DFT results

* ordered In0.5Ga0.5S0.75Se0.25, ultrathin sheet: TPSS (remark: doubtful) E_vac − E_CBM 4.24 eV
* YLuO3 (yttrium lutetium oxide) [R-3], (0001) facet, film thickness 9.9 Å: DFT-r2SCAN E_vac − E_CBM 0.82 eV
* Pd3Pt2NiGe3 (palladium platinum nickel germanide) [Pm]: DFT-r2SCAN N(E) within ~0.4 eV of EF 0.255 states/eV per atom
* BaNb7O9 (barium niobium oxide) [P4/mmm], C at the O position (CO) (site 3 of 4), doped with 11.1% carbon: DFT (LDA) N(E) within ~0.4 eV of EF 0.333 states/eV per atom
* Li-Zr-Rh-Sn compound LiZrRhSn [F-43m], neutral vacant Rh site (VRh), 32 atoms/cell: DFT-r2SCAN M_tot per cell 1 μ_B, highest spin magnetic moment among all atomic sites 0.070 μ_B
* Hf-Zr-Zn compound HfZr2Zn3 [P4/mmm]: DFT-PBEsol calculated bandgap 0.00 eV
* V3Cr [P4/mmm]: DFT-PBEsol wavenumber of the lowest-lying optical phonon at the Brillouin zone centre (negative if imaginary) 152.4 cm⁻¹
* ScCrS3 (scandium chromium sulfide) [R-3], Hf at the Sc position (HfSc), site fraction 1/6: DFT-r2SCAN unit-cell edge length a 6.246 Å, c 16.98 Å, average nearest-neighbor distance at the 6-coordinate dopant site 2.542 Å, change in average atomic volume 0.287 %
* Ta-W compound Ta2W5 [R-3m]: MACE-MPA-0 (machine-learned potential) E_f -0.10 eV atom⁻¹
* ordered YSc0.75In0.25N2 [P2/m], neutral vacant Sc site (VSc) (site 1 of 2), 32 atoms/cell: r2SCANh calculated maximum gap around the Fermi energy 0.848 eV, calculated gap between the highest occupied and lowest unoccupied levels 0.000 eV, M_tot per cell 3 μ_B, highest spin magnetic moment among all atomic sites 0.417 μ_B
* ordered Ba0.75Sr0.25CaSn [Pm]: DFT-PBEsol enthalpy of mixing ΔH_mix from the Pnma end members BaCaSn and SrCaSn 2.129 meV atom⁻¹
* B5N4P [I-4], (1 0 0) facet, film thickness 9.0 Å: DFT-PBEsol surface energy γ 3.13 J m-2
* Ba-Rh-Zn compound BaRh2Zn [R-3m]: PET-OMat-S (machine-learned potential) G_Hill 22.09 GPa, Hill Young's modulus EH 59.47 GPa, elastic stiffness constant C11 155.9 GPa, elastic stiffness constant C12 71.06 GPa, elastic stiffness constant C13 19.92 GPa, elastic stiffness constant C33 88.33 GPa
* Ca3Ag2Zn2P4 (calcium silver zinc phosphide) [P-3m1], La at the Ca position (LaCa) (next to 3 Ag, 6 P and 3 Zn), site fraction 1/9: DFT-HSE06 (remark: doubtful: it includes the strain energy of another functional's geometry) substitutional energy -0.12 eV
* ordered Cd0.125Hg0.375Mg0.5S0.25Se0.75 [Cm]: DFT-HSE06 atomic volume 26.9 Å³ per atom
* ScPd2Cu [I4/mmm], (100) surface, 10.1 Å film: DFT-PBEsol surface energy γ 1.82 J m-2